crystal & symmetry & case & functional & remark & formation energy for E_F in the middle of the band gap [eV] \\
\hline
K2Te & Fm-3m & Te vacancy, in the growth that favours it most & r2SCAN+rVV10 with HSE06 band edges & further charges may be stable & -0.14 \\
Cu2CdGeSe3S & Cm & N_S defect, growth conditions most conducive to defect formation & r2SCAN with HSE06 band edges & - & 2.59 \\